DFT results

Rb5S2Cl (Pnma)
functional: HSE06, on r2SCAN+rVV10's cells
linear pressure coefficient of Eg from HSE06: 294 meV per GPa
HSE06 hydrostatic gap deformation potential ∂Eg/∂ln V: -2.83 eV

Ag3HgCl6 (P21/c)
functional: r2SCAN+rVV10
mass density: 5.36 g/cm³
cohesive energy (E_coh): 2.49 eV atom⁻¹

Te3O8 (C2)
functional: r2SCAN+rVV10
mass density: 5.89 g/cm³
energy above the convex hull of competing phases: 18 meV/atom
cohesive energy (E_coh): 3.78 eV atom⁻¹

K2LiAs3Te3O18 (P3)
functional: r2SCAN+rVV10
V/N: 14.0 Å³ per atom

strontium metasilicate (SrSiO3) (Pm-3m)
functional: HSE06
computed minimum direct energy gap: 5.41 eV

perovskite rubidium manganese fluoride
functional: r²SCAN
computed band gap: 3.72 eV

Cs2NaVO4 (Cmc21)
functional: PBE
computed band gap: 3.94 eV

arsenic (As) (R3)
functional: r2SCAN+rVV10
ΔEf: 0.11 eV atom⁻¹
experiment: As (γ, yellow, cubic): formation enthalpy 3.5 kcal/mol, or 0.152 eV/atom (298 K, relative to gray alpha As)

Mn2OF3 (Imma)
functional: r2SCAN+U
maximum atomic magnetic moment μ_max: 4.06 μB
μ_0M_s: 1.46 T
E(lowest non-FM order) − E(FM): 4 meV per magnetic atom

Zr2Cu6P5 (R-3m)
functional: PBEsol, harmonic
lowest non-acoustic phonon frequency at Γ using the PBEsol functional (negative values denote imaginary modes): 46 cm^-1
highest Γ-point phonon frequency without LO-TO splitting (PBEsol): 346 cm^-1
minimum phonon wavenumber over wave vectors that double the unit cell (DFT-PBEsol, negative when imaginary): 28 cm^-1
largest imaginary phonon frequency from PBEsol (shown as negative, 0 if none): 0 cm^-1
upper edge of the PBEsol phonon spectrum: 381 cm^-1
average phonon frequency (PBEsol): 212 cm^-1

Zr2Ni3Si4 (Cmce)
functional: PBE
ΔEf: -0.80 eV atom⁻¹

copper(I) chloride (CuCl) (P63)
functional: r²SCAN
mass density: 2.80 g/cm³
cohesive energy (E_coh): 3.12 eV atom⁻¹
experiment: CuCl (F-43m): cohesive energy 143 kcal/mol (four-coordinate structure); CuCl (cubic, F-43m): density 4.14 g/cm³ (298 K)

MgMnCl4 (P2/c)
functional: r2SCAN+U
remark: the magnetic order is undecided
maximum atomic magnetic moment μ_max: 4.51 μB
μ_0M_s: 0.00 T
E(lowest non-FM order) − E(FM): 0.0 meV per magnetic atom

CoFeVO5 (C2/m)
functional: r2SCAN+U
magnetization M: 0.00 Bohr magnetons per atom

potassium bromate (KBrO3) (R3m)
functional: r²SCAN
ΔEf: -0.55 eV atom⁻¹
experiment: formation enthalpy -360.2 kJ/mol (298 K)

RuAsPo (P21/c)
functional: r²SCAN
ΔEf: -0.31 eV atom⁻¹